Computed values

With MACE-MPA-0 (machine-learned potential), we obtain for Cd3Hg2ZnS6 in P3m1 a mean atomic volume of 25.5 Å3/atom. With EAM (force field), we obtain for orthorhombic Ag5Cu in Cmmm, no. 65 (biaxially strained by -1.5% in the (001) plane) a mean atomic volume of 16.1 Å3/atom. Calculations on tetragonal Cu5Ag2 in I4/mmm, no. 139 (initial structure: I4/mmm) with GGA-PBEsol yield a mean atomic volume of 12.9 Å3/atom. With PET-OMat-S+D3(BJ) (machine-learned potential), we obtain for MoW3S8 in Imm2 (-1% uniaxial strain along [100]) a mean atomic volume of 17.5 Å3/atom. With MACE-MPA-0+D3(BJ) (machine-learned potential), we obtain for monoclinic C14H18Ag2Cl4N2 in C2/m, no. 12 a mean atomic volume of 11.0 Å3/atom. Calculations on Zr4V4SiGe3 in Pm with r²SCAN+SOC yield a mean atomic volume of 16.7 Å3/atom. With GGA-PBEsol, we obtain for trigonal Be5Hg3S7Se in P3m1, no. 156 (biaxially strained by +1.6% in the (10-10) plane) a mean atomic volume of 18.6 Å3/atom. With GGA-PBEsol, we obtain for hexagonal PdCaO3 in P63/mmc, no. 194 (at 4 gigapascals) a mean atomic volume of 12.0 Å3/atom. With r²SCAN+SOC, we obtain for Ta4Sb2AsP in P-3m1 a mean atomic volume of 19.4 Å3/atom. Calculations on cubic NiV7 in Im-3m, no. 229 with HSE yield a mean atomic volume of 12.6 Å3/atom. Calculations on trigonal Hf2CN4 in P-3m1, no. 164 (biaxially strained by +1% in the (0001) plane) with SCAN+rVV10 yield a mean atomic volume of 12.2 Å3/atom. With HSE12s, we obtain for monoclinic Co5B2 in C2/c, no. 15 (remark: doubtful: the cell isn't fully relaxed) a mean atomic volume of 10.5 Å3/atom. With HSE, we obtain for cubic NiPdScCd in F-43m, no. 216 a mean atomic volume of 16.4 Å3/atom. With vdW-DF2, we obtain for triclinic AgSb2Cl12 in P-1, no. 2 a mean atomic volume of 28.0 Å3/atom. Calculations on tetragonal NiPt3 in P4/mmm, no. 123 with EAM (force field) yield a mean atomic volume of 13.9 Å3/atom. With EAM (force field), we obtain for trigonal Cu5Pt4Co3 in P3m1, no. 156 (ε_[11-20] = -0.75%, uniaxial) a mean atomic volume of 12.7 Å3/atom.